DFT results

r2SCAN run on amorphous In-Ga-Zn oxide (In:Ga:Zn = 1:1:4), In atom (bonded to 5 O; to 6 O without the defect; 2.55 Å from the defect) at an O vacancy (charge +2; the missing O was bonded to 1 In and 3 Zn; nearest metals Zn at 2.4 Å, Zn at 2.4 Å, Zn at 2.4 Å, In at 2.6 Å and Zn at 3.1 Å) (remark: such values missed their lab check, which had only other elements; a learned potential made the glass; includes a lasting rearrangement of the glass; the sign means little, as η is near 1) finished: quadrupole coupling C_Q of ¹¹⁵In = 150 MHz, field-gradient asymmetry η = 0.90